* AlIn₂N₃ [Immm], cell parameters taken from Sc₂AlN₃: HSE06 calculated band gap 2.70 eV
* AlB₅N₆ [P6̄2m], at 0.5 GPa: HSE06@PBE calculated band gap 5.22 eV
* SiC [P3m1], [0001] axis strained uniaxially by +1%: HSE06@PBE calculated band gap 2.66 eV; vs measured: unstrained SiC (4H, P63mc): band gap 3.3 eV (indirect)
* LaRbF₄ [R3̄m], +1.6% equibiaxial strain in (0001), other strain components zero: PBE0@PBE calculated band gap 9.62 eV